EV93 predicts that La2Ag2O5 (C2/m) (at 2 GPa) has a density of electronic states g(E) within roughly 0.2 eV on either side of the Fermi level of 0.275 states/eV per atom. HSE06 predicts that Ge1 La1 Rh1 (P4/nmm, tetragonal) has a bulk modulus of 60 GPa. PET-MAD-S 1.6 (machine-learned potential) predicts that TlPbGaF6 (P3) has an elastic stiffness constant C44 of 12.69 GPa, a ν_VRH of 0.220, a v_L (polycrystal) of 2.145 km/s, a polycrystalline shear wave velocity of 1.285 km/s and a Θ_D (elastic) of 169.5 K. HSE06+D3 predicts that Ga1 S1 Sb1 Se2 (R3m, rhombohedral) has a ρ_calc of 4.895 g/cm³, an average nearest-neighbor distance of 2.480 angstrom, a length of lattice vector a of 3.911 angstrom, a unit-cell edge length c of 29.32 angstrom and a mean distance d_avg of the 6 nearest atoms from the Sb site of 2.787 angstrom. MACE-MPA-0 (machine-learned potential) gives Cd1 O6 Sr2 Te1 (Fm-3m, cubic) a min. optical phonon freq. at Γ (imag. as negative) of -176.7 cm⁻¹. PET-OMat-S (machine-learned potential) gives Hf3 Sn8 Ti1 (P422, tetragonal) an E_f of -0.18 eV per atom. r2SCAN gives Ti2ZnAl (I4/mmm) a ρ_calc of 5.015 g/cm³, an average nearest-neighbor distance of 2.795 angstrom, a length of lattice vector a of 3.953 angstrom, a unit-cell edge length c of 7.972 angstrom and a mean distance d_avg of the 12 nearest atoms from the Al site of 2.803 angstrom. HSE06 gives Cu2 S1 Te1 (R3m, rhombohedral) a volume per atom of 20.8 Å³/atom. PET-OMat-S (machine-learned potential) predicts that Rh1 V8 (I4/mmm, tetragonal) (uniaxial strain ∥ [001]: +2.4%, transverse dimensions constant) has a min. optical phonon freq. at Γ (imag. as negative) of 137.0 cm⁻¹. PET-OMAD-S (machine-learned potential) gives As2 In5 Sb3 (R3m, rhombohedral) an elastic stiffness constant C44 of 19.19 GPa, a ν_VRH of 0.301, a Vickers hardness (empirical model) of 3.180 GPa, a v_L (polycrystal) of 3.618 km/s, a polycrystalline shear wave velocity of 1.931 km/s and a Θ_D (elastic) of 202.2 K. HSE06 gives Mn2CdSi (P4/mmm) (remark: doubtful) an E_f of 0.08 eV per atom. PBEsol predicts that Cl1 H1 O1 Sr1 (P63mc, hexagonal) has an E_f of -2.20 eV per atom. HSE06+D3(BJ) gives Bi3InS6 (R3m) an elastic stiffness constant C13 of 24.54 GPa, an elastic stiffness constant C33 of 48.42 GPa, an elastic stiffness constant C44 of 19.14 GPa and a ν_VRH of 0.298. HSE06 gives Mo7 Ta1 (P4/mmm, tetragonal) a volume per atom of 15.7 Å³/atom. LDA predicts that Ag1 F6 Ga1 Sn1 (P312, trigonal) has a volume per atom of 14.4 Å³/atom. GFN1-xTB (tight binding) predicts that Ga1 N1 (under uniaxial strain of -1.2% in the [1-100] direction) has an energy difference ΔE with respect to the unstrained lattice of 0.855 meV atom⁻¹ and an axial stress under uniaxial loading (tensile positive) of -1.766 GPa.